Li2BrCl (space group Imma, orthorhombic), Br-site S (site 1 of 2), 1 out of 8 by PBEsol -> M_tot per cell 1 μB, largest local spin magnetic moment μ_spin 0.384 μB
K2AgTaS4(010) surface (space group Fddd, orthorhombic), t_film = 13.5 Å by LAK -> ionisation energy 5.29 eV
Ge5Si (space group Cm, monoclinic), Ge-site B (next to 2 Ge and 2 Si), biaxial ε∥ = +1% on (001), doping level 1/25 by PBE (remark: doubtful: it includes the strain energy of another functional's geometry) -> ΔE_sub 0.78 eV
C40 NbSi2 (space group P6222), (0001) surface, 11.0 Å film by PBE -> workfunction 4.07 eV [observed: NbSi2 (P6222): work function = 4.18 eV (298 K)]